- thermal ALD of Cu on Cu(111) from [Cu(Me-amd)]2, then NH3, doses: 10 Pa for 2 s then 100 Pa for 10 s, with 5 s purges, Me-amd: N,N'-dimethylacetamidinate: a mean-field microkinetic model on optB88-vdW//rev-vdW-DF2 (worse than guessing on published processes) (remark: this model missed its lab check; the precursor already loosens a ligand as it lands; the model has no sink for the precursor's carbon, so any that stays limits growth; unlimited, CVD-like growth from an endless supply of gas; not yet steady) net Cu gain per ALD cycle at a substrate temperature of 200 °C 30 atoms/nm²